Computed values

Cu$_{3}$AuAg$_{2}$Zn$_{8}$ in Pm, monoclinic by r2SCAN+rVV10 (remark: doubtful: the cell's symmetry or starting geometry may have kept it from a lower structure) → DOS within ~0.4 eV of E$_{F}$ 0.232 states/eV per atom